First-principles data

With optB88-vdW, we obtain for a neutral sulfur vacancy defect (Vac<sub>S</sub>) (next to 3 Hf) in HfNbS<sub>4</sub> in P-3m1 (24-atom cell, μ<sub>i</sub> = μ<sub>i</sub>(pure element)) (remark: doubtful: it includes the strain energy of another functional's geometry) a formation enthalpy of 4.17 eV.
With PBE+D3(BJ), we obtain for a neutral molybdenum-on-niobium antisite defect (Mo<sub>Nb</sub>) in NbMoSe<sub>4</sub> in P-6m2 (24-atom cell, μ<sub>i</sub> = μ<sub>i</sub>(pure element)) a formation enthalpy of 0.47 eV.
With PET-OMat-S (machine-learned potential), we obtain for a neutral arsenic-on-indium antisite defect (As<sub>In</sub>) (next to 4 As) in ordered InP<sub>0.5</sub>As<sub>0.5</sub> in R3m (32-atom cell, μ<sub>i</sub> = μ<sub>i</sub>(pure element)) a formation enthalpy of 1.34 eV.
Calculations on a neutral ruthenium vacancy defect (Vac<sub>Ru</sub>) in L12 NbRu<sub>3</sub> (Nb-rich environment, 32 atoms per supercell) with revPBE (remark: doubtful: it includes the strain energy of another functional's geometry) yield a formation enthalpy of 1.97 eV.
Calculations on a neutral oxygen vacancy defect (Vac<sub>O</sub>) in gahnite (ZnAl<sub>2</sub>O<sub>4</sub>) (28-atom cell, μ<sub>i</sub> = μ<sub>i</sub>(pure element)) with DFT (PBEsol) yield a formation enthalpy of 5.89 eV.
Calculations on a neutral oxygen vacancy defect (Vac<sub>O</sub>) in ZrSiO<sub>4</sub> in I4<sub>1</sub>/amd (36-atom cell, μ<sub>i</sub> = μ<sub>i</sub>(pure element)) with DFT (PBE) (remark: doubtful: it includes the strain energy of another functional's geometry) yield a formation enthalpy of 5.29 eV.
With PET-OMat-S (machine-learned potential), we obtain for a neutral hydrogen interstitial (H<sub>i</sub>) in Ni in R-3m (referenced to the elemental phases, 27 atoms per supercell, biaxial ε<sub>∥</sub> = +1.6% in (111)) a formation enthalpy of 0.01 eV.
Calculations on a neutral In-on-Ag antisite in YAg4In in F-43m (24-atom cell, from the pure elements) with DFT-LDA (remark: doubtful) yield a formation enthalpy of 0.65 eV.
Calculations on a neutral carbon vacancy defect (Vac<sub>C</sub>) (site 3 of 6) in TiTaNbC<sub>3</sub> in Pm (24-atom cell, μ<sub>i</sub> = μ<sub>i</sub>(pure element)) with r2SCAN meta-GGA (remark: doubtful: it includes the strain energy of another functional's geometry) yield a formation enthalpy of 0.77 eV.
Calculations on a neutral aluminum vacancy defect (Vac<sub>Al</sub>) (5-fold site) in AlBN<sub>2</sub> in Cm (32-atom supercell, -0.5% in-plane biaxial strain, (001)-oriented in the ordered crystal's frame, pure-element reservoirs) with DFT (PBE) yield a formation enthalpy of 5.37 eV.
Calculations on a neutral barium vacancy defect (Vac<sub>Ba</sub>) in inverse perovskite LiBaF<sub>3</sub> (40-atom cell, μ<sub>i</sub> = μ<sub>i</sub>(pure element)) with SevenNet-0 (machine-learned potential) yield a formation enthalpy of 11.27 eV.
With r2SCAN meta-GGA, we obtain for a neutral tantalum vacancy defect (Vac<sub>Ta</sub>) in ZrTaB<sub>4</sub> in P6/mmm (24-atom cell, μ<sub>i</sub> = μ<sub>i</sub>(pure element)) (remark: doubtful: it includes the strain energy of another functional's geometry) a formation enthalpy of 2.20 eV.
With WC, we obtain for a neutral H interstitial in Ga3AsSb2 in Cm (30-atom cell, from the pure elements) (remark: doubtful: it includes the strain energy of another functional's geometry) a formation enthalpy of 0.82 eV.
With PBE+D3(BJ), we obtain for a neutral Ga vacancy (site 3 of 4) in Ga4TeSeS2 in P3m1 (32-atom cell, from the pure elements) (remark: doubtful) a formation enthalpy of 2.90 eV.
With DFT (PBE), we obtain for a neutral tin vacancy defect (Vac<sub>Sn</sub>) in SnPt<sub>2</sub>Te<sub>6</sub> in P-3m1 (36-atom cell, μ<sub>i</sub> = μ<sub>i</sub>(pure element)) a formation enthalpy of 1.36 eV.
Calculations on a neutral zirconium vacancy defect (Vac<sub>Zr</sub>) in ZrN in P6<sub>3</sub>/mmc (Zr-rich environment, 36 atoms per supercell) with DFT (PBE) yield a formation enthalpy of 4.07 eV.